{"compound": "bilayer with WS2 on top of WSe2", "method": "r2SCAN+rVV10 with HSE06 band edges", "remark": "this method failed a lab check: barrier for holes", "valence-band edge of WSe2 above that of WS2 [eV]": 0.603}
{"compound": "PbTiO3/CaHfxSn1−xO3 (x = 0.25) heterojunction on GdScO3(001)", "method": "a dielectric-dependent hybrid + spin-orbit coupling", "remark": "this method failed a lab check: barrier for electrons", "conduction-band edge of CaHf0.25Sn0.75O3 above that of PbTiO3 [eV]": 1.44}
{"compound": "fcc Ag (100) on a skutterudite IrAs3 (100) substrate", "method": "r2SCAN+rVV10", "remark": "this method failed a lab check: work of separation", "interface separation energy [J/m2]": 1.42}
{"compound": "Hf4Ta2GaC5", "space_group": "P63/mmc", "method": "r2SCAN", "net spin moment [μB/atom]": 0.00}
{"compound": "fcc Ag (111) on a rhombohedral Ba3Nb2O8 (0001) substrate, lattice match 2", "method": "r2SCAN+rVV10", "shortest film–substrate distance [Å]": 2.81, "interface dipole potential [eV]": 2.15}
{"compound": "Zr3NbN", "space_group": "Pm-3m", "method": "r2SCAN", "remark": "the crystal is unstable", "energy released on reaction with solid magnesium [eV per Mg atom]": 0.43}
{"compound": "film of Cr (110) on orthorhombic perovskite-type NaTaO3 (120)", "method": "r2SCAN+rVV10 with HSE06 band edges", "Ec − EF at the interface [eV]": 0.0260}
{"compound": "cubic TiN (100)/cubic BaO (100) interface", "method": "r2SCAN+rVV10 with HSE06 band edges", "remark": "this method failed a lab check: a barrier's change between two metals on one substrate", "Ec − EF at the interface [eV]": 0.0476, "EF − Ev at the interface [eV]": 3.18}
{"compound": "β-Ta2N (10-10)/orthorhombic Si2N2O (100) interface, lattice match 2", "method": "r2SCAN+rVV10 with HSE06 band edges", "remark": "this method failed a lab check: a barrier's change between two metals on one substrate", "Ec − EF at the interface [eV]": 3.35, "EF − Ev at the interface [eV]": 3.30}
{"compound": "cubic MgAl2O4 (111) on top of hexagonal Al5C3N (0001)", "method": "r2SCAN+rVV10 with HSE06 band edges", "valence-band edge of MgAl2O4 above that of Al5C3N [eV]": -2.53, "conduction-band edge of MgAl2O4 above that of Al5C3N [eV]": 2.44}
{"compound": "Pt(001) on K-ended KMgF3(001) (cubic perovskite structure)", "method": "r2SCAN+rVV10", "remark": "this method failed a lab check: a work of adhesion's change between two substrates", "work of interfacial separation per unit area [J/m2]": 0.410, "metal–substrate work of adhesion Wa (not exceeding 2σ_metal) [J/m2]": 0.410, "contact angle θ [°]": 147}
{"compound": "orthorhombic Ca2SiO4 (100) on top of orthorhombic GeAsSe (001)", "method": "r2SCAN+rVV10 with HSE06 band edges", "valence-band edge of Ca2SiO4 above that of GeAsSe [eV]": -0.134, "conduction-band edge of Ca2SiO4 above that of GeAsSe [eV]": 3.52}
{"compound": "film of W (110) on Ta-terminated 211 MAX-type Ta2AlC (0001)", "method": "r2SCAN+rVV10", "work of interfacial separation per unit area [J/m2]": 6.06, "metal–substrate work of adhesion Wa (not exceeding 2σ_metal) [J/m2]": 6.06, "contact angle θ [°]": 56.6, "interfacial spacing d [Å]": 2.42}
{"compound": "hexagonal MoS2 (0001) on a rhombohedral InSe (0001) substrate", "method": "r2SCAN+rVV10", "interface separation energy [J/m2]": 0.265, "shortest film–substrate distance [Å]": 3.40, "interface dipole potential [eV]": -0.00471}
{"compound": "film of Cr (110) on M′-fergusonite-type YTaO4 (010)", "method": "r2SCAN+rVV10", "interfacial spacing d [Å]": 1.46}
{"compound": "NaSbO3/PbHfxGe1−xO3 (x = 0.25) heterojunction on LSAT(001)", "method": "a dielectric-dependent hybrid + spin-orbit coupling", "remark": "this method failed a lab check: barrier for electrons", "conduction-band edge of PbHf0.25Ge0.75O3 above that of NaSbO3 [eV]": 1.19}